DFT results

With r²SCAN, we obtain for the Mn-Fe-In compound MnFe2In in P4/mmm, No. 123 a lowest optical phonon at the zone centre (negative if imaginary) of 140.6 cm⁻¹. Calculations on the Ni-Pt-Al compound NiPt4Al5 in P3m1, No. 156 with PET-OMat-S (machine-learned potential) yield a lowest optical phonon at the zone centre (negative if imaginary) of 23.14 cm⁻¹. With PBEsol, we obtain for the cesium rubidium chloride Cs3RbCl4 in Im-3m, No. 229 a lowest optical phonon at the zone centre (negative if imaginary) of 31.53 cm⁻¹, a mean electronic relative permittivity of 2.916, a long-wavelength refractive index (mean over directions) of 1.708 and a birefringence (extraordinary less ordinary index) of 0.000. With MACE-MPA-0 (machine-learned potential), we obtain for CdRu2P in Cmcm (remark: doubtful: it relaxed to a cell whose proportions differ from the given one's by over 8%) a lowest optical phonon at the zone centre (negative if imaginary) of 86.56 cm⁻¹.